Ni$_2$Pd$_3$ (P4$_1$32) | r2SCAN meta-GGA | mass density: 10.86 g/cm³ | E$_{hull}$ (compound itself excluded from the hull): 56 meV per atom | atomisation energy per atom: 4.28 eV atom⁻¹ | D(E$_F$): 1.60 per eV per atom
cobalt pyroarsenate (P$\bar{3}$1m) | r²SCAN+U | first-step weight loss due to O$_2$ release: 2.8 %
Fe6Al5Ge (P2/m) | r2SCAN meta-GGA | theoretical bandgap: 0.00 eV
Hf$_6$Zr$_2$C (P$\bar{3}$m1) | r2SCAN meta-GGA | magnetic moment: 0.00 μB per atom
Mn3Pb (Cmcm) | r2SCAN meta-GGA | mass density: 8.52 g/cm³ | E$_{hull}$ (compound itself excluded from the hull): 134 meV per atom | atomisation energy per atom: 2.99 eV atom⁻¹ | D(E$_F$): 0.59 per eV per atom
Ba$_2$Ni$_2$O$_5$ (Aea2) | r²SCAN+U | volume per atom: 18.6 A^3/atom
Cr$_2$Ti$_3$SiO$_{10}$ (C2) | HSE06 hybrid DFT | theoretical bandgap: 2.35 eV
Ti2N2S (P63/mmc) | r2SCAN meta-GGA | formation energy: -1.61 eV atom⁻¹